DFT results

[DFT-r2SCAN] polar o-Hf0.25Zr0.75O2 with 6.25% of the cations replaced by Gd and 1.56% of the O sites left vacant as compensation, zero pressure, single Zr23Hf7Gd2O63 SQS realization, uniform (no nucleation or domain walls) switching via Pbcm with through-plane O displacement past the cations (remark: the same calculation in r2SCAN+rVV10 missed its lab check; real films switch at far lower fields): intrinsic coercive field from the maximum slope of the switching path, forward = 16.6 MV/cm, intrinsic Ec from the steepest slope of the path (backward) = 16.1 MV/cm
[r2SCAN + T-matrix] MgO in Fm-3m, Sn on Mg's site, charge +2 (remark: not checked against measurements; the defect's scattering is probably a little low; a charged defect's resonance can depend on the cell's size): lowest frequency of resonant phonon scattering, identified from phase shifts, sharp or broad = 5.3 THz
[r2SCAN-D4/SMD//B3LYP-D4] the aqueous cleavage of the Si-N bond of Si(NH2)2(OH)-NH2 (a cluster model of silicon nitride) by water, 3 further explicit waters, in pure water, a second alternative to the lowest path found, associative path (remark: this method missed its lab check; ωB97M-V's Si-N barriers are far below those from measured etch rates): ΔG‡ at 25 °C (maximum rise in G from the reactants or any prior minimum) = 48.8 kJ/mol
[DFT-r2SCAN] sinoite (disilicon dinitride oxide), defect pair of a vacancy on the oxygen sublattice and a nitrogen-on-oxygen antisite, lowest-energy structure taken separately for each charge (remark: not checked against measurements): lowest diagonal component of the elastic dipole tensor in its principal axes, for charge state +1 and a Fermi level at the valence band edge (positive if it swells the crystal) = 4.9 eV, P2 (principal elastic dipole components ordered P1 ≤ P2 ≤ P3, positive = expansive), q = +1, EF = E_VBM = 6.5 eV, P1 in the +1 charge state for EF = Ev (elastic dipole principal values ordered P1 ≥ P2 ≥ P3, positive for dilatation of the crystal) = 8.3 eV
[DFT-HSE06] monoclinic hafnium dioxide in P21/c, defect pair of an yttrium atom occupying a hafnium lattice site and a lanthanum atom occupying a hafnium lattice site, charge -1, spin 1/2, about C1 symmetry, nucleus: O with 3 Hf at 2.13 to 2.21 Å and 1 La at 2.43 Å, 4.44 Å from the atom with the most spin (remark: this charge is never the stable one): isotropic part of the ¹⁷O hyperfine tensor = -3.36 MHz, ¹⁷O anisotropic hfi parameter (A∥ − a)/2 = -2.14 MHz, quadrupolar coupling constant χ of oxygen-17 = 0.96 MHz, η_EFG = 0.44, local spin population from Voronoi analysis = 0.011 electrons, p-orbital spin population in the atom's PAW sphere = 0.010 electrons
[DFT-r2SCAN] V_O + H near the interface of a-ZrO2 on a-Al2O3, z = 0.6 Å into amorphous ZrO2, with z = 0 at interface 1 (remark: one site in one model; a metastable level in HSE06; the glass itself may hold the carrier; the passivant doesn't stay bonded at the defect; a nearby site is lower; a lower state of another sort isn't counted; includes a wider rearrangement of the stack; its depth differs with its charge; the same calculation in HSE06 missed its lab check): (+3/+2) charge transition level above the a-ZrO2 VBM = 3.09 eV
[r2SCAN+rVV10] Pca2_1 Hf0.5Zr0.5O2(001) ferroelectric capacitor with RuAl(110) top and bottom electrodes in short circuit, 8 cation planes thick, ordered alloy, CsCl-type RuAl strained to fit the film, abrupt single-domain model, polarization counted from cubic fluorite, with 1/2 O removed and 1/2 F added for each outermost cation at its top interface, polarized toward the top interface, at the interface that the polarization points toward (remark: not checked against measurements; the film reconstructed here): O(film)–Al(electrode) contacts per unit interface area = 1.3 per nm², minimum distance between O in the film and Al in the electrode = 2.05 Å, average O(film)–Al(electrode) bond length = 2.05 Å, O(film)–Ru(electrode) contacts per unit interface area = 3.8 per nm², minimum distance between O in the film and Ru in the electrode = 2.15 Å, average O(film)–Ru(electrode) bond length = 2.30 Å
[DD-PBE0 on HSE06 geometries] monoclinic gallia, technetium atom occupying a gallium lattice site, charge +3, spin 1/2, on the Ga site with 4 O at a mean 1.84 Å, about Cs symmetry, nucleus: O with 1 Tc at 1.76 Å and 2 Ga at 1.97 to 2.23 Å, 1.76 Å from the atom with the most spin, mean of 2 alike: isotropic part of the ¹⁷O hyperfine tensor = -2.03 MHz, ¹⁷O anisotropic hfi parameter (A∥ − a)/2 = -15.1 MHz, quadrupolar coupling constant χ of oxygen-17 = -3.63 MHz, local spin population from Voronoi analysis = 0.068 electrons
[r2SCAN+rVV10 on rescaled r2SCAN geometries] trinickel aluminide (Ni3Al) in Pm-3m, He at a vacancy trap on the Ni sublattice (remark: not checked against measurements; run without spin, though r2SCAN would give the crystal moments): log10 of the vacancy concentration per host atom required to trap 50% of the He at 100 °C = -30.8, log10 of the vacancy concentration per host atom required to trap 50% of the He at 400 °C = -17.0, log10 of the vacancy concentration per host atom required to trap 50% of the He at 800 °C = -10.6
[HSE06 ΔSCF] SiO2 on Si0.5Ge0.5(001) strained to Si, O atom (bonded to 2 Si at 1.62 Å with an angle of 148°; 2.4 Å from the defect's centre; 5.5 Å into the amorphous SiO2 from the other interface) at an O vacancy (charge 0; 4.5 Å into the amorphous SiO2 from the interface) in a stack (remark: atoms' shifts narrowly missed their lab check; one small model of the interface; the alloy is an ordered stand-in): O 1s core-level shift (CLS) referenced to the same atom in the defect-free cell = -0.11 eV
[DFT-HSE06] aluminium nitride (AlN), chromium atom occupying an aluminum lattice site, charge -1, spin 2, about C3v symmetry, nucleus: Al with 4 N at 1.85 to 1.91 Å, 3.08 Å from the atom with the most spin, mean of 3 alike: quadrupole coupling constant CQ(²⁷Al) = -2.08 MHz, η_EFG = 0.48, local spin population from Voronoi analysis = 0.004 electrons, local s-channel spin population (PAW-sphere projection) = 0.001 electrons, p-orbital spin population in the atom's PAW sphere = 0.001 electrons, Nd↑ − Nd↓ in the atom's PAW sphere = 0.001 electrons
[DFT-r2SCAN] gallium(III) antimonide (GaSb) in F-43m, compression ∥ [100], all other σij = 0: elastic modulus E in the small-strain limit = 64 GPa
[r2SCAN on HSE06 geometries] ordered Hf0.5Zr0.5O2 in Pc, defect pair of a tantalum atom occupying a hafnium lattice site and a magnesium atom occupying a hafnium lattice site, polar orthorhombic phase, Hf and Zr in alternate (001) planes, charge 0, spin 1/2, about C1 symmetry, nucleus: Zr with 7 O at 2.02 to 2.28 Å, 2.28 Å from the atom with the most spin (remark: the isotropic part is numerically unsure by about 3 MHz; the isotropic part lacks core polarization; in a test radical the isotropic part was over 25% off the all-electron value): isotropic hyperfine parameter a for zirconium-91 = 9.12 MHz
[transition-state theory on rev-vdW-DF2] lone Sb adatom on Ti-terminated TiN(111) with nothing else adsorbed (remark: the same calculation in r2SCAN+rVV10 missed its lab check on barriers; the search for paths was incomplete; the program warned about an electronic state; only a scale, as the barrier is under 3 kT): single-path hopping rate in the most favourable direction at 100 °C = 8.3e+10 s⁻¹, single-path hopping rate in the most favourable direction at 250 °C = 1.8e+11 s⁻¹, single-path hopping rate in the most favourable direction at 400 °C = 2.8e+11 s⁻¹
[DFT-r2SCAN] Ru2Al3 in I4/mmm, vacancy-assisted magnesium migration, occupying the Ru lattice site, associated with a missing Ru atom: Mg magnetic moment at the saddle point = 0 Bohr magnetons, transition-state relaxation volume = 11.5 Å3, nearest magnesium-aluminum distance at the transition state = 2.67 Å, nearest magnesium-ruthenium distance at the transition state = 2.95 Å
[ωB97M-V/SMD//B3LYP-D4] H3PO4 attack on an InF2(H2O)-OIn(OH)2(H2O) cluster representing In2O3 with In–O bond rupture in aqueous medium, pathway with the entering group first bound to the metal, at 1 M etchant with 3 more explicit waters (remark: this method missed its lab check; includes the metal's uptake of water; the metal may hold too few waters; forms with a further bridge, which can be much lower, were left out): Gibbs free energy of association of the separated reactants into the reactant complex at 25 °C = -107.4 kJ/mol, Gibbs free energy change at 25 °C from the separated reactants to transition state 1 (In-O bond-forming step) = -90.7 kJ/mol, Gibbs free energy of the intermediate (bond intact, new non-water ligand on the metal) relative to the separated reactants at 25 °C = -127.4 kJ/mol, ΔG‡ of the second TS (In–O scission with H transfer, 25 °C) measured from the separated reactants = -94.5 kJ/mol, product-complex free energy at 25 °C, referenced to the free reactants = -99.4 kJ/mol
[LAK on r2SCAN geometries] amorphous In-Ga oxide (In:Ga = 2:1), O atom (bonded to 3 In and 1 Ga; 2.67 Å from the defect) at an O vacancy (charge 0; the missing O was bonded to 4 In; nearest metals In at 1.8 Å, In at 1.9 Å, In at 2.4 Å, In at 2.5 Å and Ga at 3.5 Å) (remark: such values missed their lab check; a learned potential made the glass): C_Q (e²qQ/h) of ¹⁷O = 2.08 MHz
[PBEsol ΔSCF on HSE06 geometries] amorphous InGaZnO4 with an amorphous Al2O3 overlayer, Ga atom (bonded to 3 O at 1.80 to 1.82 Å and 1 S at 2.25 Å; bonded to the added S; 1.0 Å into the amorphous InGaZnO4 from the interface) at an O vacancy with added S (charge 0; 1.6 Å into the amorphous InGaZnO4 from the interface) in a stack (remark: atoms' shifts narrowly missed their lab check; one small model of the interface): Ga 2p XPS peak shift toward higher binding energy from the average position inside the amorphous InGaZnO4 before the defect is introduced = -0.28 eV, initial-state contribution to the Ga 2p core-level shift relative to the mean line position inside defect-free amorphous InGaZnO4 = -0.17 eV, final-state term in ΔEB(Ga 2p), taking the interior mean of the defect-free amorphous InGaZnO4 as zero = -0.11 eV
[r2SCAN+rVV10//rev-vdW-DF2] MoO2F2 adsorbed on the Mo(110) surface precovered with 10.7 × 10^14 CO/cm², in-plane cell area 1.12 nm² (remark: the same calculation in rev-vdW-DF2 missed its lab check on clean surfaces; it may split as it lands): change in adsorption energy relative to the clean surface (positive = weaker binding) = 1.36 eV
[HISS] Al_Si–H complex near the interface between SiO2 and the polar faces of 4H-SiC, in the 4H-SiC, 5.9 Å away from interface 1 with SiO2, Si face (0001) (remark: one site in one model; not checked against measurements): binding energy of H relative to a free H atom (positive if bound), charge state 0 before and after binding = 2.29 eV, binding energy with respect to free atomic hydrogen (positive when bound) for EF at the valence band edge of 4H-SiC = 2.29 eV, binding energy with respect to free atomic hydrogen for a mid-gap Fermi level in 4H-SiC (positive means favourable) = 1.22 eV, binding energy relative to an isolated H atom with the Fermi level at the conduction band minimum of 4H-SiC (positive = bound) = -0.61 eV
[r2SCAN ΔSCF] hafnium(IV) silicate (HfSiO4) in I41/amd, defect pair of the hydrogen interstitial and a vacancy on the oxygen sublattice, charge +1, atom: Hf with 7 O at 2.02 to 2.27 Å and 1 H at 2.31 Å, 2.3 Å from the defect (remark: such values missed their lab check, which had only other elements; the H fills the vacancy; the frozen core may make Hf's shifts 10 to 20% too large): Hf 4f core-level binding energy shift from the defect-free crystal = 0.53 eV, Hf 4f BE shift due to initial-state effects, relative to the perfect lattice = 0.58 eV, final-state relaxation contribution to the Hf 4f BE shift from the perfect-lattice value = -0.05 eV
[transition-state theory on r2SCAN+rVV10] Hf2Si2O5N2 (amorphous), reaction Si-O + H2 → Si-H + H-O of one molecule with one Si-O bond, at one 1.63 Å bond picked for a low product, with the attacked Si bonded to 1 O and 3 N, and the leaving O to 1 Si and 2 Hf at angles of 123° and 126° to the bond (remark: not checked against measurements; a learned potential made the glass; the highest of 2 saddles; a higher saddle may lie on the way; no tunnelling or back reaction): common logarithm of the preexponential factor A in s⁻¹ (T = 25 °C, zero-point contribution included) = 9.7, common logarithm of the preexponential factor A in s⁻¹ (T = 400 °C, zero-point contribution included) = 10.9, common logarithm of the preexponential factor A in s⁻¹ (T = 900 °C, zero-point contribution included) = 11.2
[r2SCAN ΔSCF on HSE06 geometries] amorphous Al2O3 on amorphous InGaZn4O7, Al atom (bonded to 3 O at 1.72 to 1.82 Å and 1 N at 1.90 Å; bonded to the added N; 0.6 Å into the amorphous InGaZn4O7 from the interface) at an O vacancy with added N (charge -1; 0.9 Å into the amorphous InGaZn4O7 from the interface) in a stack (remark: atoms' shifts narrowly missed their lab check; one small model of the interface; the frozen core made Al's shifts 12% off in test molecules): Al 2p core-level shift (CLS) referenced to the same atom in the defect-free cell = -0.98 eV
[harmonic transition-state theory on optB88-vdW//rev-vdW-DF2] the reaction AlH2(dmap)* → AlH2* + dmap* on Al/Cu-terminated θ-CuAl2(101), dmap: 1-dimethylamino-2-propoxide (remark: the same calculation in rev-vdW-DF2 missed its lab check on barriers; a bond is so stretched that an adsorbate may be little more than its pieces; the barrier may be far too high, as the path may not begin at the reactant's lowest pose; DFT didn't follow the whole path): log10 of the forward rate coefficient in s⁻¹ at 200 °C = 3.4, log10 of the forward rate coefficient in s⁻¹ at 300 °C = 5.1, log10 of the forward rate coefficient in s⁻¹ at 400 °C = 6.3